DFT results

Within DFT (PBEsol), Ba4SbI2Cl3 in Cm (remark: doubtful: differences from other cells or methods may come from unequal k-meshes, smearings or other settings) is found to have an average high-frequency dielectric constant of 4.245.

Within r2SCAN meta-GGA, YPd4CuGa2 in P4/mmm is found to have an electronic DOS in a window of about ±0.2 eV centered on the Fermi energy of 0.497 states/eV per atom.

HfMoS3Te in P3m1 was studied in HSE06+D3(BJ) (remark: without LO-TO splitting), where its maximum zone-center phonon frequency (no LO-TO splitting) equals 468 cm⁻¹.

Within rSCAN, RbK2LaBr6 in R3 is found to have a theoretical minimum direct band gap of 4.587 eV.

CsNaZnS2 in I-4m2 was studied in DFT (PBEsol), where its electron effective mass m* equals 0.25 mₑ.

Within r2SCAN meta-GGA, LiIrTe2 in P-3m1 is found to have a volume per atom of 22.0 Å^3/atom.

KZn2AlO4 in I-42m was studied in r2SCAN meta-GGA, where its volume per atom equals 12.4 Å^3/atom.

Within r2SCAN meta-GGA, rock salt ZrC in Fm-3m (+2% uniaxial strain along [111]) is found to have a frequency of the lowest Γ-point optical mode (negative values denote imaginary frequencies) of 387.0 cm⁻¹.

Ni2PtAl3 in Cmmm was studied in optB86b-vdW, where its volume per atom equals 12.9 Å^3/atom.

Al2B in P-3m1 was studied in PET-OMat-S (machine-learned potential), where its frequency of the lowest Γ-point optical mode (negative values denote imaginary frequencies) equals 98.98 cm⁻¹.

Within r2SCAN meta-GGA, Zn2PBr in I-42d (-1.5% uniaxial strain along [001], other dimensions held) (remark: without LO-TO splitting) is found to have a maximum zone-center phonon frequency (no LO-TO splitting) of 417 cm⁻¹.

Ru2Ni3Ag in P4/mmm was studied in MS2, where its electronic DOS in a window of about ±0.2 eV centered on the Fermi energy equals 1.097 states/eV per atom.